(2×1) phase of Cl-covered Ge(001), reaction SiH4(g) + Cl* → H* + SiH3Cl(g) (exchange with a surface group; the two bonds swap partners) at a surface Ge atom, periodic surface cell, 2.56 nm²; transition-state theory on RPBE//r2SCAN+rVV10 (remark: not checked against measurements); log10 of the rate in s⁻¹ per unoccupied site for gas-phase reactant at 1 Torr crossing the barrier at 300 °C -13.9; log10 of the rate in s⁻¹ per unoccupied site for gas-phase reactant at 1 Torr crossing the barrier at 400 °C -11.4; log10 of the rate in s⁻¹ per unoccupied site for gas-phase reactant at 1 Torr crossing the barrier at 500 °C -9.5
clean Si(001)-2x1, rebonded SB-stepped, reaction H2O(g) → OH* + H* (dissociative adsorption) at the two atoms of the upper terrace's last dimer (bare Si and bare Si), periodic surface cell, 4.73 nm²; transition-state theory on rev-vdW-DF2//r2SCAN+rVV10 (remark: r2SCAN+rVV10 missed its lab check on barriers; the steps were kept buckled, though a level form with spins is lower in some methods); log10 of the rate in s⁻¹ per unoccupied site for gas-phase reactant at 1 Torr crossing the barrier at 600 °C 4.5; log10 of the rate in s⁻¹ per unoccupied site for gas-phase reactant at 1 Torr crossing the barrier at 800 °C 4.1; log10 of the rate in s⁻¹ per unoccupied site for gas-phase reactant at 1 Torr crossing the barrier at 1000 °C 3.9; log10[k(400 °C)/s⁻¹], starting from the adsorbed state 10.2; log10[k(600 °C)/s⁻¹], starting from the adsorbed state 10.8; log10[k(800 °C)/s⁻¹], starting from the adsorbed state 11.2
α-cristobalite SiO2(101) with 4.9 single silanols per nm², reaction O-MoCl4* + GeH4 → O-MoHCl3* + GeH3Cl (ligand swap with a co-reactant; following O-H* + MoCl5 → O-MoCl4* + HCl; the grafted Mo is bonded to one O of the surface), 1.63 nm² cell; transition-state theory on r2SCAN+rVV10 (remark: not checked against measurements); log10 of the rate in s⁻¹ per unoccupied site for gas-phase reactant at 1 Torr crossing the barrier at 100 °C -6.5; log10 of the rate in s⁻¹ per unoccupied site for gas-phase reactant at 1 Torr crossing the barrier at 200 °C -4.7; log10 of the rate in s⁻¹ per unoccupied site for gas-phase reactant at 1 Torr crossing the barrier at 300 °C -3.5; log10 of the rate in s⁻¹ per unoccupied site for gas-phase reactant at 1 Torr crossing the barrier at 400 °C -2.6; log10[k(100 °C)/s⁻¹], starting from the adsorbed state 1.9
amorphous HfO2 with 6.7 F per nm², ligand transfer F* + SnCl4 → Cl* + SnFCl3, which hands Cl to a top Hf atom (originally bonded to 5 F and 1 O), 1.19 nm² cell; transition-state theory on ωB97M-V//r2SCAN+rVV10 (remark: r2SCAN+rVV10 missed its lab check on barriers; a higher saddle may lie on the way; a lower path may exist; one patch of a glass that a learned potential made; the barrier may be largely the molecule's release from another site; the products lie above the transition state; the surface is metastable, as it has a lower form); base-10 logarithm of the forward rate per unoccupied site in s⁻¹, from the gas at 1 Torr, 250 °C 3.2; base-10 logarithm of the forward rate per unoccupied site in s⁻¹, from the gas at 1 Torr, 350 °C 2.6; log10 of the kinetic constant in s⁻¹ for the adsorbed molecule passing over the barrier at 150 °C 3.3; log10 of the kinetic constant in s⁻¹ for the adsorbed molecule passing over the barrier at 250 °C 4.9; log10 of the kinetic constant in s⁻¹ for the adsorbed molecule passing over the barrier at 350 °C 6.1
otherwise H-terminated Si$_{0.5}$Ge$_{0.5}$(001)-(2×1), reaction SiH2Cl2(g) → SiH2Cl* + Cl* (dissociative adsorption) at the two atoms of one dimer (bare Si and bare Si), periodic surface cell, 2.46 nm²; transition-state theory on HSE06-D3(BJ)//r2SCAN+rVV10 (remark: r2SCAN+rVV10 missed its lab check on barriers; one random arrangement of the alloy); log10 of the rate in s⁻¹ per unoccupied site for gas-phase reactant at 1 Torr crossing the barrier at 400 °C 4.0; log10 of the rate in s⁻¹ per unoccupied site for gas-phase reactant at 1 Torr crossing the barrier at 600 °C 3.5; log10 of the rate in s⁻¹ per unoccupied site for gas-phase reactant at 1 Torr crossing the barrier at 800 °C 3.1; log10 of the rate in s⁻¹ per unoccupied site for gas-phase reactant at 1 Torr crossing the barrier at 1000 °C 3.0; log10[k(400 °C)/s⁻¹], starting from the adsorbed state 10.9; log10[k(600 °C)/s⁻¹], starting from the adsorbed state 11.1
H-covered diamond(111), reaction CH3(g) + H* → CH4(g) (abstraction by a radical) at a surface C atom, periodic surface cell, 0.88 nm²; transition-state theory on ωB97M-V//r2SCAN+rVV10 (remark: r2SCAN+rVV10 missed its lab check on barriers); log10 of the rate in s⁻¹ per unoccupied site for gas-phase reactant at 1 Torr crossing the barrier at 700 °C 1.7; log10 of the rate in s⁻¹ per unoccupied site for gas-phase reactant at 1 Torr crossing the barrier at 900 °C 2.2; log10 of the rate in s⁻¹ per unoccupied site for gas-phase reactant at 1 Torr crossing the barrier at 1100 °C 2.5
β-Si$_3$N$_4$(0001) with NH$_2$ and NH coverages of 6.0 and 6.0 nm⁻², etch step (*N)2SiF2 + H2S(g) → (*N)SiF2(SH) + *NH (H2S breaking the Si-N back bond; once the site has reacted with 1 HF; the site also has a dative bond to *NH2), supercell cross-section 1.50 nm²; transition-state theory on rev-vdW-DF2//r2SCAN+rVV10 (remark: r2SCAN+rVV10 missed its lab check on barriers); log10 of the forward rate per vacant site (s⁻¹) from the gas at a reactant partial pressure of 1 Torr and 25 °C -39.5; log10 of the forward rate per vacant site (s⁻¹) from the gas at a reactant partial pressure of 1 Torr and 250 °C -21.8; log10 of the forward rate per vacant site (s⁻¹) from the gas at a reactant partial pressure of 1 Torr and 600 °C -12.3; log base 10 of the per-second reaction rate constant of the adsorbed species at 25 °C -35.4; log base 10 of the per-second reaction rate constant of the adsorbed species at 250 °C -15.4; log base 10 of the per-second reaction rate constant of the adsorbed species at 600 °C -4.8
4H-SiC(11-20), otherwise H-terminated, reaction H(g) + NH2* → NH* + H2(g) (abstraction by a radical) at a surface Si atom, H adsorbed on a neighbouring C atom, 1.07 nm² slab cell; transition-state theory on RPBE//r2SCAN+rVV10 (remark: r2SCAN+rVV10 missed its lab check on barriers); log10 of the rate in s⁻¹ per unoccupied site for gas-phase reactant at 1 Torr crossing the barrier at 1100 °C 3.7; log10 of the rate in s⁻¹ per unoccupied site for gas-phase reactant at 1 Torr crossing the barrier at 1350 °C 3.9; log10 of the rate in s⁻¹ per unoccupied site for gas-phase reactant at 1 Torr crossing the barrier at 1600 °C 4.1